Computed values

* Ru1 Ti1 [#65]: SG4 density of states within about 0.4 eV of the Fermi level 0.852 states/eV per atom, Drude plasma energy (mean over directions) 6.905 eV, resistivity times mean free path, ρλ (mean over directions) 6.499 10⁻¹⁶ Ω m²
* Mg2Y6Ga3Si [I4mm], -2.4% biaxial strain in the (001) plane, other dimensions held: DFT-HSE06 density of states within about 0.4 eV of the Fermi level 0.449 states/eV per atom, energy relative to the unstrained cell 12.14 meV/atom, mean in-plane stress, positive in tension -3.550 GPa
* Ta5 Zr1 [#10]: DFT-r2SCAN density of states within about 0.4 eV of the Fermi level 1.338 states/eV per atom, highest zone-centre vibration of the computed cell 180.3 cm⁻¹
* Ge6 Pb2 Si1 Sn7 [#6]: optB88-vdW density of states within about 0.4 eV of the Fermi level 0.126 states/eV per atom
* Ag3 Al2 Sr1 [#191]: DFT-PBEsol (remark: doubtful) density of states within about 0.4 eV of the Fermi level 0.438 states/eV per atom
* C6 Mo5 Zr1 [#123]: WC density of states within about 0.4 eV of the Fermi level 0.570 states/eV per atom
* Hf1 Pt2 Sr1 [#65]: rev-vdW-DF2 density of states within about 0.4 eV of the Fermi level 0.544 states/eV per atom
* As1 Cu3 Se4 [#215]: DFT-HSE06 density of states within about 0.4 eV of the Fermi level 0.201 states/eV per atom